{"compound": "AgSi2P3", "space_group": "No. 9", "system": "temperature: 300", "method": "Boltzmann equation in r²SCAN+rVV10", "mean lattice thermal conductivity at 300 K by the Boltzmann equation in r2SCAN [W/(m K)]": 9.35, "mean width of the phonons, as a share of their frequency, at 300 K by the Boltzmann equation in r2SCAN [%]": 0.95, "share of the lattice thermal conductivity that is tunnelling between modes at 300 K by the Boltzmann equation in r2SCAN [%]": 1.27}
{"compound": "CuInSeS", "space_group": "No. 25", "system": "temperature: 300", "method": "Boltzmann equation in r²SCAN", "mean lattice thermal conductivity at 300 K by the Boltzmann equation in r2SCAN [W/(m K)]": 8.14, "lattice thermal conductivity in its worst direction at 300 K by the Boltzmann equation in r2SCAN [W/(m K)]": 6.72, "ratio of the best direction's lattice thermal conductivity to the worst's at 300 K by the Boltzmann equation in r2SCAN": 1.38, "mean width of the phonons, as a share of their frequency, in r2SCAN at 300 K [%]": 2.9, "share of the lattice thermal conductivity that is tunnelling between modes at 300 K by the Boltzmann equation in r2SCAN [%]": 1.00}
{"compound": "AuAlSi2As4", "space_group": "No. 82", "system": "temperature: 300", "method": "Boltzmann equation in r²SCAN", "mean lattice thermal conductivity at 300 K by the Boltzmann equation in r2SCAN [W/(m K)]": 5.47, "lattice thermal conductivity in its worst direction at 300 K by the Boltzmann equation in r2SCAN [W/(m K)]": 4.61, "ratio of the best direction's lattice thermal conductivity to the worst's at 300 K by the Boltzmann equation in r2SCAN": 1.28, "mean width of the phonons, as a share of their frequency, at 300 K by the Boltzmann equation in r2SCAN [%]": 1.10, "share of the lattice thermal conductivity that is tunnelling between modes at 300 K by the Boltzmann equation in r2SCAN [%]": 1.47}
{"compound": "chalcopyrite MgSnSb2", "system": "temperature: 300", "method": "Boltzmann equation in r²SCAN", "mean lattice thermal conductivity at 300 K by the Boltzmann equation in r2SCAN [W/(m K)]": 9.72, "lattice thermal conductivity in its worst direction at 300 K by the Boltzmann equation in r2SCAN [W/(m K)]": 9.58, "ratio of the best direction's lattice thermal conductivity to the worst's at 300 K by the Boltzmann equation in r2SCAN": 1.04, "mean width of the phonons, as a share of their frequency, at 300 K by the Boltzmann equation in r2SCAN [%]": 0.89, "share of the lattice thermal conductivity that is tunnelling between modes at 300 K by the Boltzmann equation in r2SCAN [%]": 0.80}
{"compound": "pyrochlore AlF3", "system": "temperature: 300, grain: 1", "method": "Boltzmann equation in r²SCAN", "mean lattice thermal conductivity at 300 K by the Boltzmann equation in r2SCAN [W/(m K)]": 13.92, "lattice thermal conductivity in its worst direction at 300 K by the Boltzmann equation in r2SCAN [W/(m K)]": 13.92, "ratio of the best direction's lattice thermal conductivity to the worst's at 300 K by the Boltzmann equation in r2SCAN": 1.00, "mean width of the phonons, as a share of their frequency, at 300 K by the Boltzmann equation in r2SCAN [%]": 1.00, "share of the lattice thermal conductivity that is tunnelling between modes at 300 K by the Boltzmann equation in r2SCAN [%]": 5.45, "mean lattice thermal conductivity in grains of 1 nm at 300 K by the Boltzmann equation in r2SCAN [W/(m K)]": 1.54, "expt.": "AlF3 (phase not stated): thermal conductivity = 0.31 W/(m K) (cross-plane, 0.194-0.544 um film on sapphire)"}
{"compound": "ordered Mg0.5Zn0.5O", "space_group": "No. 156", "system": "temperature: 300", "method": "Boltzmann equation in r²SCAN", "mean lattice thermal conductivity at 300 K by the Boltzmann equation in r2SCAN [W/(m K)]": 45.19, "lattice thermal conductivity in r2SCAN at 300 K in the worst direction [W/(m K)]": 35.5, "ratio of the best direction's lattice thermal conductivity to the worst's at 300 K by the Boltzmann equation in r2SCAN": 1.41, "mean width of the phonons, as a share of their frequency, at 300 K by the Boltzmann equation in r2SCAN [%]": 0.86, "share of the lattice thermal conductivity that is tunnelling between modes at 300 K by the Boltzmann equation in r2SCAN [%]": 0.26}
{"compound": "GaGeSiP", "space_group": "No. 160", "system": "temperature: 300, grain: 20", "method": "Boltzmann equation in r²SCAN", "mean lattice thermal conductivity at 300 K by the Boltzmann equation in r2SCAN [W/(m K)]": 78.40, "lattice thermal conductivity in its worst direction at 300 K by the Boltzmann equation in r2SCAN [W/(m K)]": 77.43, "ratio of the best direction's lattice thermal conductivity to the worst's at 300 K by the Boltzmann equation in r2SCAN": 1.04, "mean width of the phonons, as a share of their frequency, at 300 K by the Boltzmann equation in r2SCAN [%]": 0.39, "share of the lattice thermal conductivity that is tunnelling between modes at 300 K by the Boltzmann equation in r2SCAN [%]": 0.19, "mean lattice thermal conductivity in r2SCAN at 300 K in grains of 20 nm [W/(m K)]": 7.7}
{"compound": "InSnTaO6", "space_group": "No. 149", "system": "temperature: 300", "method": "Boltzmann equation in r²SCAN", "mean lattice thermal conductivity at 300 K by the Boltzmann equation in r2SCAN [W/(m K)]": 17.35, "lattice thermal conductivity in r2SCAN at 300 K in the worst direction [W/(m K)]": 17.0, "ratio of the best direction's lattice thermal conductivity to the worst's at 300 K by the Boltzmann equation in r2SCAN": 1.06, "mean width of the phonons, as a share of their frequency, at 300 K by the Boltzmann equation in r2SCAN [%]": 1.44, "share of the lattice thermal conductivity that is tunnelling between modes at 300 K by the Boltzmann equation in r2SCAN [%]": 1.99}
{"compound": "CrSi2O5", "space_group": "No. 62", "system": "temperature: 300", "method": "Boltzmann equation in r²SCAN", "remark": "without scattering by spins", "mean lattice thermal conductivity at 300 K by the Boltzmann equation in r2SCAN [W/(m K)]": 4.10, "lattice thermal conductivity in its worst direction at 300 K by the Boltzmann equation in r2SCAN [W/(m K)]": 1.43, "ratio of the best direction's lattice thermal conductivity to the worst's at 300 K by the Boltzmann equation in r2SCAN": 5.24}
{"compound": "AlSiCN", "space_group": "No. 156", "system": "temperature: 300, grain: 20", "method": "Boltzmann equation in r²SCAN+rVV10", "mean lattice thermal conductivity at 300 K by the Boltzmann equation in r2SCAN [W/(m K)]": 296.59, "lattice thermal conductivity in its worst direction at 300 K by the Boltzmann equation in r2SCAN [W/(m K)]": 231.67, "ratio of the best direction's lattice thermal conductivity to the worst's at 300 K by the Boltzmann equation in r2SCAN": 1.42, "mean width of the phonons, as a share of their frequency, at 300 K by the Boltzmann equation in r2SCAN [%]": 0.18, "share of the lattice thermal conductivity that is tunnelling between modes at 300 K by the Boltzmann equation in r2SCAN [%]": 0.02, "mean lattice thermal conductivity in r2SCAN with dispersion forces at 300 K in grains of 20 nm [W/(m K)]": 30.0}
{"compound": "La4BiO4I", "space_group": "Cmmm", "system": "temperature: 300", "method": "Boltzmann equation in r²SCAN", "mean lattice thermal conductivity at 300 K by the Boltzmann equation in r2SCAN [W/(m K)]": 4.17, "lattice thermal conductivity in its worst direction at 300 K by the Boltzmann equation in r2SCAN [W/(m K)]": 2.40, "ratio of the best direction's lattice thermal conductivity to the worst's at 300 K by the Boltzmann equation in r2SCAN": 2.22, "mean width of the phonons, as a share of their frequency, at 300 K by the Boltzmann equation in r2SCAN [%]": 1.90, "share of the lattice thermal conductivity that is tunnelling between modes at 300 K by the Boltzmann equation in r2SCAN [%]": 4.00}
{"compound": "SnAs2", "space_group": "Pbam", "system": "temperature: 300", "method": "Boltzmann equation in r²SCAN+rVV10", "mean lattice thermal conductivity at 300 K by the Boltzmann equation in r2SCAN [W/(m K)]": 6.81, "lattice thermal conductivity in its worst direction at 300 K by the Boltzmann equation in r2SCAN [W/(m K)]": 1.20, "ratio of the best direction's lattice thermal conductivity to the worst's at 300 K by the Boltzmann equation in r2SCAN": 13.91, "mean width of the phonons, as a share of their frequency, at 300 K by the Boltzmann equation in r2SCAN [%]": 0.57, "share of the lattice thermal conductivity that is tunnelling between modes at 300 K by the Boltzmann equation in r2SCAN [%]": 0.96}
{"compound": "SrTi2O5", "space_group": "No. 59", "system": "temperature: 300", "method": "Boltzmann equation in r²SCAN", "mean lattice thermal conductivity at 300 K by the Boltzmann equation in r2SCAN [W/(m K)]": 7.03, "lattice thermal conductivity in r2SCAN at 300 K in the worst direction [W/(m K)]": 4.26, "ratio of the lattice thermal conductivity in r2SCAN at 300 K in the best direction to that in the worst": 2.5, "mean width of the phonons, as a share of their frequency, in r2SCAN at 300 K [%]": 1.6, "share of the lattice thermal conductivity that is tunnelling between modes at 300 K by the Boltzmann equation in r2SCAN [%]": 4.96}
{"compound": "Ca2PbO4", "space_group": "Pbam", "system": "temperature: 300", "method": "Boltzmann equation in r²SCAN+rVV10", "mean lattice thermal conductivity at 300 K by the Boltzmann equation in r2SCAN [W/(m K)]": 8.72, "lattice thermal conductivity in r2SCAN with dispersion forces at 300 K in the worst direction [W/(m K)]": 6.70, "ratio of the lattice thermal conductivity in r2SCAN with dispersion forces at 300 K in the best direction to that in the worst": 1.9, "mean width of the phonons, as a share of their frequency, in r2SCAN with dispersion forces at 300 K [%]": 1.7, "share of the lattice thermal conductivity that is tunnelling between modes at 300 K by the Boltzmann equation in r2SCAN [%]": 3.76}
{"compound": "SrB6O4N4", "space_group": "No. 15", "system": "temperature: 300", "method": "Boltzmann equation in r²SCAN", "mean lattice thermal conductivity at 300 K by the Boltzmann equation in r2SCAN [W/(m K)]": 9.00, "lattice thermal conductivity in r2SCAN at 300 K in the worst direction [W/(m K)]": 2.60, "ratio of the lattice thermal conductivity in r2SCAN at 300 K in the best direction to that in the worst": 6.9, "mean width of the phonons, as a share of their frequency, in r2SCAN at 300 K [%]": 1.7, "share of the lattice thermal conductivity that is tunnelling between modes at 300 K by the Boltzmann equation in r2SCAN [%]": 4.69}
{"compound": "Tl2AgGa3Al4S12", "space_group": "No. 4", "system": "temperature: 300", "method": "Boltzmann equation in r²SCAN", "mean lattice thermal conductivity at 300 K by the Boltzmann equation in r2SCAN [W/(m K)]": 0.44, "lattice thermal conductivity in its worst direction at 300 K by the Boltzmann equation in r2SCAN [W/(m K)]": 0.34, "ratio of the best direction's lattice thermal conductivity to the worst's at 300 K by the Boltzmann equation in r2SCAN": 1.64, "mean width of the phonons, as a share of their frequency, in r2SCAN at 300 K [%]": 4.3, "share of the lattice thermal conductivity that is tunnelling between modes in r2SCAN at 300 K [%]": 50}